vdW-DF-cx predicts that Fe4Ir2GaSn (P-4m2) has a density of states N(E) averaged over approximately EF ± 0.2 eV of 0.626 states/eV per atom, a spin polarization P close to the Fermi level of -34.47 % and a maximum local spin moment of 2.849 Bohr magnetons.
DFT-LDA predicts that CSi4 (I-4m2) has a calculated band-gap energy of 0.00 eV. Experimentally, Si0.8C0.2 (alloy, amorphous) has a band gap of 2.0 eV (film, plasma-deposited from SiH4 and C2H4).
DFT (r2SCAN) gives CuCN (P6mm, no. 183) (cell parameters taken from AuCN) a directionally averaged hole effective mass (harmonic mean) of 2.756 m₀.
PET-MAD-S 1.6 (machine-learned potential) gives Ti3MoC3N (R3m, no. 160) a volume per atom of 10.0 Å³ per atom.
PET-OMAD-S (machine-learned potential) predicts that ZrPt7 (Fm-3m) has a volume per atom of 15.4 Å³ per atom.
PET-OMat-S (machine-learned potential) gives HgAlSbSe (R3m, no. 160) a heat of formation of -0.25 eV/atom.
DFT (r2SCAN) gives Ta2Nb2SiC2 (R3m, no. 160) (R3m ordering, 43% unlike pairs) an a of 3.115 Å, a lattice constant c of 35.05 Å, a D_calc of 10.14 g/cm³ and a nearest-neighbor distance averaged over all atoms of 2.264 Å.
r2SCAN+D3(BJ) gives Ti2SnSe6 (P-31m) (at 0.5 GPa) a volume per atom of 23.1 Å³ per atom.
DFT (PBEsol) predicts that Rb2Si3Te5 (C2/m, no. 12) has a calculated band-gap energy of 0.00 eV.
MGGAC gives YVO4 (I41/amd, no. 141) an electron band mass of 1.25 m₀.
hybrid DFT (HSE06) predicts that Nb4MnCrB4 (P4/m, no. 83) has a minimum optical phonon frequency ω_min at the Γ point (imaginary modes negative) of 158.5 cm⁻¹.
BEEF-vdW predicts that NaHTe (P4/nmm, no. 129) (remark: doubtful: it relaxed to a cell whose proportions differ from the given one's by over 8%) has an optical constant k at λ = 193 nm of 1.887.